Hf₂CN (C2/m), (100) slab, 9.7 Å film | GGA-PBE | average nearest-neighbor distance: 2.218 Å | slab thickness between the outermost nuclei: 8.009 Å | minimum interatomic distance: 2.182 Å
monoclinic Co₃Se₄, (001) slab, 10.6 Å film | GGA-PBEsol | average nearest-neighbor distance: 2.270 Å | slab thickness between the outermost nuclei: 9.826 Å | minimum interatomic distance: 2.216 Å
L10 NiFe (P4/mmm), (110) surface, 3.5 Å film | GGA-PBEsol | average nearest-neighbor distance: 2.393 Å | slab thickness between the outermost nuclei: 1.694 Å | minimum interatomic distance: 2.373 Å
Al₃Ga₂As₅, film, in (100) orientation,, about 8 Å thick ({110} on the underlying cubic axes), with Sb for the outermost As | GGA-PBE | average nearest-neighbor distance: 2.498 Å | geometric thickness (center to center of the outermost atoms): 7.198 Å | distance from a substituted site to the nearest host atom in the film: 2.603 Å
Ga6Se5S, sheet | GGA-PBE | average nearest-neighbor distance: 2.448 Å | geometric thickness (center to center of the outermost atoms): 5.162 Å | lattice constant a: 3.811 Å | cell parameter along the b axis: 22.31 Å | mean nearest-neighbour (NN) distance of selenium for a coordination number of 3: 2.502 Å | mean nearest-neighbour (NN) distance of sulfur for a coordination number of 3: 2.381 Å
CoPt2Ni2 (Imm2), (010) surface, 3.6 Å film | GGA-PBEsol | average nearest-neighbor distance: 2.387 Å | slab thickness between the outermost nuclei: 3.303 Å | minimum interatomic distance: 2.294 Å
Pd₂GeSi (Pmn2₁), (100) slab, 5.2 Å film | GGA-PBEsol | average nearest-neighbor distance: 2.412 Å | slab thickness between the outermost nuclei: 3.373 Å | minimum interatomic distance: 2.371 Å
ScSe, (110) film, about 12 Å thick, with P for the outermost Se | GGA-PBE | average nearest-neighbor distance: 2.635 Å | geometric thickness (center to center of the outermost atoms): 9.848 Å | distance from a substituted site to the nearest host atom in the film: 2.565 Å